First-principles data

InAsS4 [I-4], arsenic interstitial (As_i) | hybrid DFT (HSE06) (remark: further charges may be stable) | (0/-) charge transition level above the VBM 1.69 eV | (0/-) charge transition level below the CBM 1.24 eV
SiSe2 [I4/mcm], selenium-on-silicon antisite (Se_Si) | hybrid DFT (HSE06) (remark: further charges may be stable) | (0/-) charge transition level above the VBM 1.65 eV | (0/-) charge transition level below the CBM 0.85 eV | (-/2-) charge transition level above the VBM 2.18 eV | (-/2-) charge transition level below the CBM 0.33 eV
Ta2Sb2S7 [Imm2], Cl on S's site, site 4d at 0 0.39 0.58 | DD-RSH-CAM (remark: further charges may be stable) | (+/0) charge transition level above the VBM 0.65 eV | (+/0) charge transition level below the CBM 0.01 eV
C20H14N2O8 [P-1], H vacancy, site 2i at 0.38 0.3 0.01 | r2SCAN+rVV10 with HSE06 band edges (remark: further charges may be stable) | (0/-) charge transition level above the VBM 1.49 eV | (0/-) charge transition level below the CBM 0.80 eV